DFT results

formula	system	theory	remark	BE(Ir 4f7/2) relative to the Fermi edge with single-line experimental calibration [eV]	Ir 4f7/2 binding energy shift relative to the substrate peak [eV]
bare Ir(111)	surface Ir atom (bonded to H and 9 Ir, and to Se of the adsorbate; 0.1 Å above the adsorbate-free surface's top heavy atom) beside reacted H2Se (split into Se (on Ir) and 2 × H (on Ir)), coverage 0.98 per nm²	RPBE ΔSCF on r2SCAN+rVV10 geometries	its lab check passed, but had no case like this; other products may be lower	60.55	-0.25